First-principles data

| Compound | Space group | Case | Functional | Defect formation enthalpy ΔHf [eV] |
|---|---|---|---|---|
| FePd7 | Fm-3m | neutral Fe vacancy, 32-atom cell, Fe-rich | PET-OMat-S (machine-learned potential) | 1.24 |